Calculated properties

According to DFT-HSE06, a La$_{Hf}$-H$_{i}$ pair in monoclinic HfO$_{2}$ (charge -1, spin 1/2, about C1 symmetry, nucleus: Hf with 7 O at 2.05 to 2.26 Å, 3.46 Å from the atom with the most spin) (remark: hardly checked against measurements for such a metal; this charge is never the stable one; the orbital term is left out, and may be large; the isotropic part lacks core polarization) has a Hf-177 isotropic HFCC of 12.4 MHz and a ¹⁷⁷Hf anisotropic hyperfine parameter b (A∥ = a + 2b) of -0.43 MHz.